Computed values

compound; case; theory; remark; result
F_O defect in a-In-Ga-Zn-O with a cation ratio of In:Ga:Zn = 2:3:1; relative to half a molecule each of F2 and O2, electron chemical potential at the CBM, O site with original nearest neighbours Ga at 1.84, 1.85 Å and In at 2.16 Å; HSE06 (relaxed in HSE06); "a learned potential made the glass; not checked against measurements; one site in one model"; formation energy in charge state +1 -0.06 eV
SiMe2(NMe2)2 adsorbed on W(110), with half a layer of O in threefold hollows (2×1); coverage 0.88 per nm², intact; rev-vdW-DF2; not checked against measurements; adsorption energy (negative if bound) -0.74 eV
a free-standing (111) film of 6 cation layers cut from monoclinic (P21/c) HfO2; bare; LDA on r2SCAN+rVV10 geometries; not checked against measurements; "surface energy σ (mean of both faces) 1.65 J m⁻²; E_rel (reference: bulk monoclinic P21/c) 415.9 meV per cation; magnitude of the vacuum-level offset between the two faces 0.00 eV"
a shorted capacitor of wurtzite Ga0.67Sc0.33N (0001) between Ta-ended TaN(111) electrodes; 8 cation planes thick, ordered alloy with zigzag chains of the rarer cation, rock-salt TaN strained to fit the film, single domain, planes counted from the interface that the polarization points away from; r2SCAN+rVV10; "not checked against measurements; the electrode is strained by up to 6.5%; an interface reacted"; "local cation–anion polar displacement normal to the interface at cation plane 1 1.50 Å; local cation–anion polar displacement normal to the interface at cation plane 2 0.53 Å; local cation–anion polar displacement normal to the interface at cation plane 3 0.56 Å; local cation–anion polar displacement normal to the interface at cation plane 4 0.58 Å; local cation–anion polar displacement normal to the interface at cation plane 5 0.58 Å; local cation–anion polar displacement normal to the interface at cation plane 6 0.56 Å"